compound  space group  functional  electric field gradient (EFG) V_zz at fluorine nuclei [×10²¹ V/m²]  F quadrupolar asymmetry parameter η_Q
trigonal CuNiGaF6  P-31c  r2SCAN+U  -9.11  0.54